DFT results

LDA gives InBiS₃ (space group Cmc2₁, no. 36) (remark: without LO-TO splitting) a highest phonon wavenumber at q = 0 (without LO–TO splitting) of 334 1/cm. r²SCAN+D3(BJ) predicts that HfSeTe (space group P3m1, no. 156) ((0001) biaxial strain, ε_∥ = +3%, ε_⊥ = 0) (remark: without LO-TO splitting) has a highest phonon wavenumber at q = 0 (without LO–TO splitting) of 191 1/cm. PET-OMat-S (machine-learned potential) predicts that GaZn₃Sr (space group I4mm, no. 107) (remark: without LO-TO splitting) has a highest phonon wavenumber at q = 0 (without LO–TO splitting) of 170 1/cm. PBEsol gives Heusler AlCu₂Ti (remark: without LO-TO splitting) a highest phonon wavenumber at q = 0 (without LO–TO splitting) of 294 1/cm. MACE-MPA-0 (machine-learned potential) predicts that In₂Al₄P₃Bi₃ (space group P3m1, no. 156) (remark: doubtful: it relaxed to a cell whose proportions differ from the given one's by over 8%; without LO-TO splitting) has a highest phonon wavenumber at q = 0 (without LO–TO splitting) of 409 1/cm. r2SCAN gives B2NAs (space group P-4m2) (-0.8% uniaxial strain along [001]) (remark: without LO-TO splitting) a highest phonon wavenumber at q = 0 (without LO–TO splitting) of 865 1/cm. r2SCAN gives CuAuSrGe₂ (space group I4̄m2, no. 119) ((001) biaxial strain, ε_∥ = +2.25%, ε_⊥ = 0) (remark: without LO-TO splitting) a highest phonon wavenumber at q = 0 (without LO–TO splitting) of 190 1/cm. r2SCAN gives BiPbPtO₆ (space group P312, no. 149) ((0001) in-plane biaxial strain of -1.2%) (remark: without LO-TO splitting) a highest phonon wavenumber at q = 0 (without LO–TO splitting) of 566 1/cm.